Hg2SeTe in R3m by HSE → theoretical gap between filled and empty levels 0.000 eV
Ga6NP3As2 in Pm, Ga-site Si (SiGa) (site 5 of 6), 1 in every 12 substituted by r²SCAN+D3(BJ) → theoretical gap between filled and empty levels 0.000 eV
SnGe6Si in I-4 by LDA → theoretical gap between filled and empty levels 0.000 eV
Al6P5Sb in P3m1, Si substituting for P (site 5 of 5), 1 in 15 by WC → theoretical gap between filled and empty levels 0.000 eV